Computed values

Q: What does collision-limit rate theory on ωB97M-V//ωB97X-D3(BJ) give for the gas-phase ligand exchange WH(O)2Cl + BH3 → WH2(O)2 + BH2Cl (remark: not checked against measurements; no saddle was found, and the real rate may be far lower; the pair may be trapped as a complex)?
A: The upper bound on log10(reaction probability per collision) at 100 °C (high-pressure limit) is -6.9, the upper bound on log10(reaction probability per collision) at 200 °C (high-pressure limit) is -5.4, the upper bound on log10(reaction probability per collision) at 300 °C (high-pressure limit) is -4.5 and the upper bound on log10(reaction probability per collision) at 400 °C (high-pressure limit) is -3.8.

Task: estimate the collision-limit rate theory on ωB97M-V//ωB97X-D3(BJ) result for the homogeneous gas-phase protolytic reaction between Al(NH2)2F and NH3 producing Al(NH2)3 and HF (remark: this method missed its lab check on rates; no saddle was found, and the real rate may be far lower).
Answer: upper bound on log10(reaction probability per collision) at 100 °C (high-pressure limit) -14.7, upper bound on log10(reaction probability per collision) at 200 °C (high-pressure limit) -11.6, upper bound on log10(reaction probability per collision) at 300 °C (high-pressure limit) -9.6 and upper bound on log10(reaction probability per collision) at 400 °C (high-pressure limit) -8.2

Task: estimate the collision-limit rate theory on ωB97M-V//ωB97X-D3(BJ) result for the gas-phase ligand exchange Co(tmeda)Cl2 + Al(CH3)3 → Co(tmeda)(CH3)Cl + Al(CH3)2Cl (tmeda: tetramethylethylenediamine) (remark: not checked against measurements; no saddle was found, and the real rate may be far lower).
Answer: upper bound on log10(reaction probability per collision) at 100 °C (high-pressure limit) -3.4, upper bound on log10(reaction probability per collision) at 200 °C (high-pressure limit) -2.5, upper bound on log10(reaction probability per collision) at 300 °C (high-pressure limit) -1.9 and upper bound on log10(reaction probability per collision) at 400 °C (high-pressure limit) -1.5

Q: What does collision-limit rate theory on ωB97M-V//ωB97X-D3(BJ) give for the gas-phase ligand exchange Zr(CH3)2Cl2 + Al(CH3)3 → Zr(CH3)3Cl + Al(CH3)2Cl (remark: not checked against measurements; no saddle was found, and the real rate may be far lower)?
A: The upper bound on log10(reaction probability per collision) at 100 °C (high-pressure limit) is -4.3, the upper bound on log10(reaction probability per collision) at 200 °C (high-pressure limit) is -3.3, the upper bound on log10(reaction probability per collision) at 300 °C (high-pressure limit) is -2.6 and the upper bound on log10(reaction probability per collision) at 400 °C (high-pressure limit) is -2.1.